First-principles data

Al2CuPt3 [P3m1], +2.4% biaxial strain in the (0001) plane
functional: WC
DOS near E_F (about ±0.2 eV): 0.506 states/eV per atom
E(ε) − E(0): 12.88 meV atom⁻¹
average in-plane stress (tensile positive): 5.670 GPa

Al3NiTi2 [P3m1], on the lattice of Ti2AgAl3
functional: LDA
DOS near E_F (about ±0.2 eV): 0.870 states/eV per atom

Al2Ru3Ti [Cmmm]
functional: r²SCAN+SOC
DOS near E_F (about ±0.2 eV): 0.695 states/eV per atom

PbW5 [Cmmm]
functional: r2SCAN
DOS near E_F (about ±0.2 eV): 0.701 states/eV per atom

W2IrCu [I4/mmm]
functional: PBEsol
DOS near E_F (about ±0.2 eV): 1.078 states/eV per atom
average v_F: 3.219 10⁵ m/s
G_Hill: 86.46 GPa
modulus of elasticity (Hill average): 236.6 GPa
elastic tensor component C11: 343.1 GPa
elastic tensor component C12: 317.7 GPa

SbTi3 [Pm-3m]
functional: rev-vdW-DF2
DOS near E_F (about ±0.2 eV): 1.511 states/eV per atom
average v_F: 2.165 10⁵ m/s

CrHf2N3 [Immm], +1.5% biaxial strain in the (001) plane
functional: OFR2
DOS near E_F (about ±0.2 eV): 0.273 states/eV per atom
spin polarisation of the electronic states near the Fermi level: -21.90 %
maximum spin magnetic moment on a single atom: 2.700 μ_B

Nb5Ta4 [P-3m1], on the lattice of Ta4W5
functional: HSE06
DOS near E_F (about ±0.2 eV): 1.025 states/eV per atom

AgVZn2 [P4/mmm], on the lattice of VAgAl2
functional: r²SCAN+D3(BJ)-ATM
DOS near E_F (about ±0.2 eV): 0.538 states/eV per atom
average v_F: 4.304 10⁵ m/s
directionally averaged bare plasma frequency: 4.599 eV
in-plane Drude plasma frequency: 4.836 eV
unscreened plasma frequency along c: 4.086 eV
direction-averaged resistivity scaling figure of merit (ρ_0λ): 12.58 10⁻¹⁶ Ω m²

Bi2SnZn [I-42d], +0.75% uniaxial strain along [001]
functional: r2SCAN
DOS near E_F (about ±0.2 eV): 0.057 states/eV per atom
E(ε) − E(0): 0.219 meV atom⁻¹
uniaxial stress (+ tensile, − compressive): 0.275 GPa

LaInO [P4/nmm]
functional: LDA
remark: doubtful
DOS near E_F (about ±0.2 eV): 0.490 states/eV per atom

Pt3S2Se3Te [Cm]
functional: rVV10
DOS near E_F (about ±0.2 eV): 0.224 states/eV per atom
G_Hill: 29.96 GPa
modulus of elasticity (Hill average): 75.02 GPa
ν_VRH: 0.252

ordered TiSi0.5Ge0.5 [Pmmm]
functional: PBEsol
DOS near E_F (about ±0.2 eV): 0.587 states/eV per atom
average v_F: 3.827 10⁵ m/s
directionally averaged bare plasma frequency: 5.034 eV
direction-averaged resistivity scaling figure of merit (ρ_0λ): 10.42 10⁻¹⁶ Ω m²

K2AuBr2Cl2 [Cmmm], -0.5% biaxial strain in the (001) plane
functional: r²SCAN+D4+SOC
DOS near E_F (about ±0.2 eV): 0.448 states/eV per atom
E(ε) − E(0): 0.162 meV atom⁻¹
average in-plane stress (tensile positive): -0.188 GPa

Ba2Cd3Ge4Mg [C222]
functional: vdW-DF3-opt1
remark: doubtful
DOS near E_F (about ±0.2 eV): 0.389 states/eV per atom

AgCIrSr2 [P4/mmm]
functional: MS0
DOS near E_F (about ±0.2 eV): 0.351 states/eV per atom